DFT results

Within BEEF-vdW, the (001) surface of ZnSb2 [P21/c] (8.6 Å film) (remark: doubtful: it includes the strain energy of another functional's geometry) is found to have a surface energy of 0.43 J/m2.
Within PBEsol, the (100) facet of orthorhombic BIr [Pnma] (film 11.5 angstroms in thickness) is found to have a surface energy of 1.30 J/m2.
The (010) facet of monoclinic As2In5NP2 [Cm] (film 4.1 angstroms in thickness) was studied in SevenNet-l3i5 (machine-learned potential), where its surface energy equals 0.40 J/m2.
Within HSE06, the (10-10) facet of trigonal AgBa2 [P-3m1] (film 12.3 angstroms in thickness) (remark: doubtful: it includes the strain energy of another functional's geometry) is found to have a surface energy of 0.37 J/m2.
Within r2SCAN, the (100) facet of tetragonal PtTi5Zn2 [I4/mmm] (film 7.6 angstroms in thickness) (remark: doubtful: it includes the strain energy of another functional's geometry) is found to have a surface energy of 1.88 J/m2.
The (100) facet of tetragonal CoSiSr [P4/nmm] (film 5.8 angstroms in thickness) was studied in HSE06 (remark: doubtful: it includes the strain energy of another functional's geometry), where its surface energy equals 1.22 J/m2.
Within PBEsol, the (100) surface of Mg13Mn [C2/m] (12.3 Å film) (remark: not the ground state) is found to have a surface energy of 0.76 J/m2.
Within HSE06, the (010) facet of orthorhombic Al2Ru3Ti [Cmmm] (film 19.0 angstroms in thickness) (remark: doubtful: it includes the strain energy of another functional's geometry) is found to have a surface energy of 2.30 J/m2.
Within r2SCAN, the (100) facet of monoclinic Au2Cu4Pt3 [C2/m] (film 4.0 angstroms in thickness) is found to have a surface energy of 1.75 J/m2.
The (110) surface of AlN [P42/mnm] (13.1 Å film) was studied in AM05 (remark: doubtful: it includes the strain energy of another functional's geometry), where its surface energy equals 2.68 J/m2.
Within WC, the (101) facet of tetragonal CoLaSb2 [P4/nmm] (film 11.9 angstroms in thickness) (remark: doubtful: it includes the strain energy of another functional's geometry) is found to have a surface energy of 0.95 J/m2.
The (101) surface of TaRh [P4/mmm] (4.6 Å film) was studied in r2SCAN, where its surface energy equals 2.29 J/m2.